r²SCAN ΔSCF on r²SCAN+rVV10 geometries run on AlN(0001) with a 3:4 ratio of adsorbed F to top-layer Al, surface Al atom (bonded to H and 3 N; 1.9 Å below the adsorbate-free surface's top heavy atom) beside intact adsorbed SiH4, coverage 1.00 per nm² (remark: its lab check passed, but had no case like this; the slab has an unscreened polarization field; a bond of the surface opens) finished: final-state contribution to the Al 2p3/2 core-level shift relative to the substrate peak = 0.07 eV